compound & case & method & remark & result \\
\hline
clean Si(001)-(2×1) with rebonded SB steps & reaction PH3(g) → PH2* + H* (dissociative adsorption) at the two atoms of the upper terrace's last dimer (bare Si and bare Si), 4.73 nm² simulation cell & rev-vdW-DF2//r²SCAN+rVV10 & r2SCAN+rVV10 missed its lab check on barriers; a bare dimer is flat rather than buckled in some state; the steps were kept buckled, though a level form with spins is lower in some methods & Ea (relative to the adsorbed state) 0.77 eV; transition-state energy relative to the separated reactants -0.34 eV \\
hydroxylated (0001) surface of α-quartz SiO2 with 9.7 geminal Si-OH groups per nm² & etch step (*O)2Si(OH)2 + H2O(g) + H2O(g) → (*O)Si(OH)3 + *OH + H2O(g) (H2O breaking the Si-O back bond, with a second H2O as the proton's relay), lateral cell size: 1.44 nm² & RPBE//r²SCAN+rVV10 & r2SCAN+rVV10 missed its lab check on barriers & forward barrier from the adsorbed state 2.42 eV; transition-state energy relative to the separated reactants 2.01 eV; reverse barrier from the adsorbed products 0.79 eV \\
Si0.5Ge0.5(100)-(2×1) with its dimer atoms each bearing one H & etch step (*Ge)2(*SiH)GeH + Cl2(g) → (*Ge)2GeHCl + *SiHCl (Cl2 breaking the Ge-Si dimer bond), in-plane supercell area: 1.22 nm2 & r²SCAN+rVV10 & this method missed its lab check on barriers; a lower path may exist; one random arrangement of the alloy & activation energy Ea, referenced to the adsorbed state 0.29 eV; transition-state energy relative to the separated reactants 0.03 eV; transition-state energy relative to the final state, ETS − EFS 3.31 eV; overall barrier (largest rise from any state to a later one) 0.29 eV \\